[HSE06 on r²SCAN geometries] non-crystalline InGaZnO4 formed by cooling at 3 kelvin per picosecond, Zn atom (bonded to 4 O at 1.95 to 2.02 Å), defect-free, melt-quenched sample 7 (remark: such values missed their lab check; a learned potential made the glass): quadrupole coupling C_Q of ⁶⁷Zn = 9.8 MHz
[transition-state theory on HSE06-D3(BJ)//r²SCAN+rVV10] amorphous SiO2 with 4.1 OH per 100 Å² of surface, reaction [C4H9O3P]H* + HfCp(NMe2)3 → [C4H9O3P]Hf(C5H5)(NMe2)2* + HNMe2 (HfCp(NMe2)3 = (cyclopentadienyl)tris(dimethylamido)hafnium) at a full inhibitor layer of butylphosphonic acid (bound by BuPO3H2 + OH* → PC4H10O3* + H2O; 3.4 per nm²), less one molecule per cell,, in-plane cell area 1.45 nm², pressure of the gas 10 Pa (remark: not checked against measurements; an upper limit; one patch of a glass that a learned potential made; the slab has a lower form; with estimated vibrations): log10 of the reaction probability per collision (250 °C) = 0.0
[r²SCAN+rVV10] Si(111) whose top-layer Si atoms each carry one H, etch step (*Si)SiI3 + I(g) → *Si• + SiI4(g) (I• breaking the last Si-Si back bond), surface area of 1.15 nm² per cell (remark: its electronic state is in doubt): zero-point correction to the activation barrier (from the adsorbed state) = -0.04 eV
[B2GP-PLYP-D3(BJ)//ωB97X-D3(BJ)] gas-phase dissociative electron attachment e⁻ + SiCl3(dmp) → SiCl2(dmp)⁻ (as loosely held pieces) + Cl, dmp: 3-dimethylaminopropyl (remark: not checked against measurements): thermochemical threshold energy at 0 K = 2.58 eV
[HSE06-D3//r²SCAN+rVV10] NH3 on unpassivated GaSb(110), intact molecule, surface coverage 0.63 nm^-2 (remark: the same calculation in r2SCAN+rVV10 missed its lab check): adsorption energy (negative if bound) = -1.24 eV
[HSE06] monoclinic HfO2 (P21/c), W interstitial defect (W_i), charge +1, spin 1/2, about C1 symmetry, nucleus: Hf with 7 O at 2.10 to 2.26 Å and 1 W at 2.84 Å, 2.84 Å from the atom with the most spin (remark: hardly checked against measurements for such a metal; the isotropic part lacks core polarization): principal ¹⁷⁷Hf hyperfine value (smallest in size) = -4.93 MHz, principal ¹⁷⁷Hf hyperfine value (middle in size) = -5.55 MHz, principal ¹⁷⁷Hf hyperfine value (largest in size) = -6.42 MHz
[r²SCAN+rVV10] single Ni atom on freestanding graphene with a V3 defect (remark: not checked against measurements; the atom falls into the opening, which then holds it; leaving the opening costs more): barrier to pass through the sheet from where it lands = 0.00 eV
[harmonic transition-state theory on rev-vdW-DF2] breakdown of Mo(C2H5)I3 already adsorbed on molybdenum (110) into MoI3* and C2H5* (remark: this method missed its lab check on barriers; a bond is so stretched that an adsorbate may be little more than its pieces; the barrier may be too low, as DFT didn't follow the whole path): log10 of the backward rate constant in s⁻¹ (300 °C, per site at unit coverages) = 5.9
[scalar-relativistic ωB97M-V] isolated neutral Ga–Tl atom pair, lowest state found, E(AB) − E(A) − E(B) (remark: not checked against measurements; lacks spin-orbit coupling, which matters here): interaction energy (1.8 Å apart) = 5.516 eV, interaction energy (2 Å apart) = 1.658 eV, interaction energy (2.2 Å apart) = -0.016 eV, interaction energy (2.4 Å apart) = -0.680 eV
[r²SCAN ΔSCF on r²SCAN+rVV10 geometries] clean NiAl(110), N atom (bonded to O, and to 2 Ni and Al of the surface) of intact adsorbed NO, surface concentration Γ = 1.08 nm⁻² (remark: its lab check passed, but had no case like this): core-level N 1s binding energy (from the Fermi level, calibrated to one measured line) = 398.46 eV
[RPA@PBEsol//r²SCAN+rVV10] ZrCl4 on clean Cu(111), intact molecule, surface coverage 1.14 nm^-2 (remark: not checked against measurements; the RPA's k-mesh may be too coarse): adsorption energy (negative if bound) = -0.94 eV
[PBEsol] Ru (P63/mmc), H interstitial at a basal ⟨a⟩ edge dislocation, b = 1/3⟨11-20⟩, line direction ⟨1-100⟩, slip plane (0001), one defect per 9.3 Å of dislocation line (remark: the same calculation in r2SCAN missed its lab check in other metals): binding energy to the dislocation (positive if they attract) = 0.41 eV
[LDA on r²SCAN+rVV10 geometries] isolated slab with 6 metal-atom layers built from bulk ferroelectric Pca21 HfO2 in the (001) orientation, c as the polar axis, 1×2 supercell of area 52 Å², positive and negative faces capped with 2 OH⁻ and 2 H⁺ respectively, 1 Hf replaced by Zr in the cation layer nearest the negative face (remark: not checked against measurements): solution energy (taking up monoclinic ZrO2 and giving off monoclinic HfO2) = -0.144 eV per Zr
[rev-vdW-DF2//r²SCAN+rVV10] N2O adsorbed on bare β-Ga2O3(010), coverage 0.73 per nm², intact (remark: the surface is metastable, as it has a lower form): adsorption energy (negative if bound) = -0.52 eV
[ωB97M-V/C-PCM//B3LYP-D4] wet-chemical Si-H bond oxidation by aqueous HOCl in a Si(SiH3)3-H cluster representing silicon, single-step oxidation in 1 M etchant, 3 extra water molecules treated explicitly (remark: this method missed its lab check): Gibbs energy of the reactant complex relative to the separated reactants (25 °C) = 33.2 kJ/mol, Gibbs energy of the transition state relative to the separated reactants (Si-O forms, H-O forms, Si-H breaks, O-Cl breaks and 2 H transfers, 25 °C) = 152.8 kJ/mol, Gibbs energy of the product complex relative to the separated reactants (25 °C) = -304.3 kJ/mol